Si$_{2}$VZr (Immm) by PET-MAD-S 1.6 (machine-learned potential) -> lowest optical phonon frequency at Γ (imaginary shown as negative) 13.55 cm-1
Al2AsSb (P-4m2), +2% biaxial strain in the (001) plane by DFT (PBEsol) -> lowest optical phonon frequency at Γ (imaginary shown as negative) 76.58 cm-1
HfN$_{4}$Sc$_{3}$ (Pm-3m), uniaxially strained by -1.5% along [001] by MACE-MPA-0 (machine-learned potential) -> lowest optical phonon frequency at Γ (imaginary shown as negative) 159.8 cm-1
BiLi$_{2}$NbS$_{6}$ (R-3) by SevenNet-l3i5 (machine-learned potential) -> lowest optical phonon frequency at Γ (imaginary shown as negative) -69.29 cm-1
CsCl-type RuTi, under biaxial strain of +3.6% in the (111) plane by DFT (PBEsol) -> lowest optical phonon frequency at Γ (imaginary shown as negative) 195.6 cm-1
Al$_{2}$GaN$_{4}$Sc (P-42m) by SevenNet-0+D3(BJ) (machine-learned potential) -> lowest optical phonon frequency at Γ (imaginary shown as negative) 198.0 cm-1
GeN$_{2}$Zn (R3m), under biaxial strain of -0.8% in the (0001) plane by PET-MAD-S 1.6 (machine-learned potential) -> lowest optical phonon frequency at Γ (imaginary shown as negative) 131.7 cm-1
CeRu2Si2 (I4/mmm, tetragonal), (001) biaxial strain, ε_∥ = -1.5%, ε_⊥ = 0 by DFT (PBEsol) -> lowest optical phonon frequency at Γ (imaginary shown as negative) 124.7 cm-1
InGa3Al2N6 (P3m1) by PET-OMAD-S (machine-learned potential) -> lowest optical phonon frequency at Γ (imaginary shown as negative) 64.89 cm-1
CdPb$_{4}$SeTe$_{4}$ (R3m) by PET-OMat-S (machine-learned potential) -> lowest optical phonon frequency at Γ (imaginary shown as negative) 17.39 cm-1
SrCaRu2O6 (Imm2) by SevenNet-l3i5 (machine-learned potential) -> lowest optical phonon frequency at Γ (imaginary shown as negative) 30.80 cm-1
rhombohedral Sb (R-3m), -1% biaxial strain in the (0001) plane by SevenNet-0 (machine-learned potential) -> lowest optical phonon frequency at Γ (imaginary shown as negative) 101.0 cm-1